Simulation summary

Calculations on chromium substituting for hafnium (Cr<sub>Hf</sub>) in m-HfO<sub>2</sub> (total magnetic moment 3 μB for q = -1 and 4 μB for q = -2) with DFT (r2SCAN) (remark: one vibration describes it poorly; from an extrapolated curve; such barriers missed their lab check, and real ones can be far lower) yield a classical activation energy for electron capture at charge -1, from the CC diagram of 0.15 eV and a nonradiative electron capture barrier in the Marcus approximation, charge state -1 before capture of 0.19 eV.

With hybrid DFT (HSE06), we obtain for strontium substituting for gallium (Sr<sub>Ga</sub>) in GaN (remark: not checked against measurements) a zero-phonon line for electron capture in charge state 0 of 2.53 eV, a reorganization energy for electron capture by the q = 0 defect of 0.60 eV, an average phonon energy for electron capture in charge state 0 of 54 meV, a lower bound on the electron–phonon coupling strength (Huang–Rhys S) for electron capture at defect charge 0 of 11.2, a classical NMP barrier (e⁻ capture, initial charge state 0) of 1.54 eV and a free-to-bound emission peak (radiative electron capture, initial q = 0) of 1.92 eV.

Calculations on the osmium interstitial (Os<sub>i</sub>) in Si (charge +1, spin 1/2, about D2d symmetry, nucleus: Os with 10 Si at 2.45 to 2.75 Å, part of the defect and with the most spin) with hybrid DFT (HSE06) (remark: transition-metal guests' couplings missed their lab check; sensitive to the k-mesh; much of the isotropic part may be the PAW potential's error; the PAW potential made test molecules' isotropic parts too large; the orbital term is left out, and may be large; the isotropic part lacks core polarization; in a test radical the isotropic part was over 25% off the all-electron value) yield a principal value of A(¹⁸⁹Os) with the smallest absolute value of -79.2 MHz, an intermediate-magnitude principal value of the ¹⁸⁹Os hyperfine tensor of -191 MHz and a ¹⁸⁹Os A-tensor principal component (largest in magnitude) of -191 MHz.

Calculations on the reaction N-H* + HfCp2Cl2 → N-Hf(C5H5)2Cl* + HCl (HfCp2Cl2 = dichlorobis(cyclopentadienyl)hafnium) on AlN(0001), with NH2 on three in four of the top Al atoms and NH3 on the rest (1.00 nm² cell) with rev-vdW-DF2//r2SCAN+rVV10 (remark: not checked against measurements; crowded by its periodic images; the polar slab has an unscreened field) yield a reaction energy to the fully separated products, referenced to the separated reactants of 1.59 eV.

With r2SCAN-D4//ωB97X-D3(BJ), we obtain for the gas-phase dissociative electron attachment e⁻ + HNMe2 → NHMe⁻ + CH3 (parent molecule: dimethylamine) (remark: not checked against measurements) a reaction threshold energy from thermochemistry at 0 K of 2.80 eV.

Calculations on tin-alloyed rutile TiO<sub>2</sub> containing 1 Sn in place of Ti per 8 formula units ((101)-oriented film fully strained on RuO<sub>2</sub>, P-1 symmetry, axes of the ideal rutile cell) with DFT-LDA (remark: the same calculation in r2SCAN+rVV10 missed its lab check; functionals disagree on whether it's polar; for one orientation of the dopants; r2SCAN+rVV10 missed a lab check of how strain shifts anatase's soft mode; undoped rutile TiO2 comes out much too soft) yield a soft-mode frequency along the a axis of 47 cm⁻¹, a soft-mode frequency (E ∥ b) of 47 cm⁻¹, a frequency of the soft mode polarized along c of 47 cm⁻¹, a soft-mode fraction of the ionic dielectric tensor component ε<sub>ion</sub>,aa of 0.63, a soft-mode fraction of the ionic dielectric tensor component ε<sub>ion</sub>,bb of 0.46 and a soft-mode share of the c-axis lattice permittivity of 0.12.

Calculations on the reaction O-H* + HfCl4 → O-HfCl3* + HCl at a full inhibitor layer of bis(dimethylamino)dimethylsilane (bound by SiMe2(NMe2)2 + H* → SiC4H12N* + C2H7N; 2.3 per nm²), less one molecule per cell, on hydroxylated monoclinic ZrO2(-111), with 4.5 bridging OH per nm² (1.33 nm² cell) with ωB97M-V//r2SCAN+rVV10 (remark: not checked against measurements) yield an apparent barrier (transition state vs. separated reactants) of -2.28 eV, a barrier height measured from the adsorbed state of 1.29 eV, an E<sub>TS</sub>(inhibited) − E<sub>TS</sub>(uninhibited), each at its best site of 0.13 eV, a reaction energy from the separated reactants to the adsorbed products of -2.68 eV and a reaction energy to the fully separated products, referenced to the separated reactants of -2.36 eV.

Calculations on rutile-structured TiO<sub>2</sub> with 1 strontium substituted for titanium and 2 interstitially incorporated hydrogen per 16 formula units (stress-free P1 cell, most stable atomic arrangement found, axes from the ideal rutile unit cell (a ≤ b)) with DFT-LDA (remark: not checked against measurements; the rutile cell can't hold a distortion that may lower it) yield a unit cell parameter a of 4.518 angstrom, a b of 4.679 angstrom, a lattice constant c of 2.979 angstrom, a formula-unit volume of 31.48 Å³ and a maximum deviation from 90° of the angles between lattice vectors of 1.5 °.